formula & symmetry & method & result \\
\hline
CrNi2 & I4/mmm & r2SCAN & mean spins with what they induce (Cr) 3.67 μB \\
Rh₂Pt₉Zn & P4/mmm & r2SCAN & mean spins with what they induce (Rh) 1.21 μB \\